Simulation summary

PET-OMat-S (machine-learned potential) gives BaPtWO6 (P312) a lowest zone-center optical phonon frequency (negative if imaginary) of 81.95 cm^-1.

MACE-MPA-0 (machine-learned potential) gives tetragonal ZrRhAuZn (I-4m2, No. 119) a lowest zone-center optical phonon frequency (negative if imaginary) of 101.3 cm^-1.

LDA gives rhombohedral AgIO3 (R3m, No. 160) a lowest zone-center optical phonon frequency (negative if imaginary) of -146.9 cm^-1.

HSE06 gives cubic LiHfCu4 (F-43m, No. 216) a lowest zone-center optical phonon frequency (negative if imaginary) of 97.28 cm^-1.

HSE06 predicts that tetragonal Ta4Cr (I4/m, No. 87) has a lowest zone-center optical phonon frequency (negative if imaginary) of 106.2 cm^-1.

HSE06 gives Ag3CuCl4 (I-42m) (+3.6% biaxial strain in the (100) plane) a lowest zone-center optical phonon frequency (negative if imaginary) of 26.59 cm^-1.

r2SCAN+D3(BJ) predicts that triclinic BiSb3P4S4 (P1, No. 1) has a lowest zone-center optical phonon frequency (negative if imaginary) of 33.62 cm^-1.

EAM (force field) predicts that orthorhombic TaPd3 (Pmmn, No. 59) (fixed TaNi3 cell) has a lowest zone-center optical phonon frequency (negative if imaginary) of 119.7 cm^-1.

PET-MAD-S 1.6 (machine-learned potential) predicts that orthorhombic V2CuGa (Pmmm, No. 47) has a lowest zone-center optical phonon frequency (negative if imaginary) of 127.9 cm^-1.

PBEsol gives MoCr7 (I4/mmm) (-2% biaxial strain in the (001) plane) a lowest zone-center optical phonon frequency (negative if imaginary) of 186.1 cm^-1.

LDA predicts that tetragonal Rb2MgH4 (I4/mmm, No. 139) has a lowest zone-center optical phonon frequency (negative if imaginary) of 81.33 cm^-1, an average high-frequency dielectric constant of 3.569, a directionally averaged long-wavelength refractive index of 1.889 and a birefringence (ne − no) of -0.044.

LDA+SOC gives hexagonal KIF2 (P63/mmc, No. 194) (under biaxial strain of +1.5% in the (10-10) plane) a lowest zone-center optical phonon frequency (negative if imaginary) of -39.26 cm^-1.

PET-OMat-S (machine-learned potential) predicts that tetragonal CsLiO (P4/nmm, No. 129) has a lowest zone-center optical phonon frequency (negative if imaginary) of 31.45 cm^-1.

PBEsol predicts that Nb2Pd (I4/mcm) has a lowest zone-center optical phonon frequency (negative if imaginary) of 83.05 cm^-1.

r²SCAN predicts that tetragonal Ir2RhNi (I-4m2, No. 119) has a lowest zone-center optical phonon frequency (negative if imaginary) of 142.9 cm^-1.

HSE06 gives orthorhombic Nb5Ag (Cmmm, No. 65) a lowest zone-center optical phonon frequency (negative if imaginary) of 97.33 cm^-1.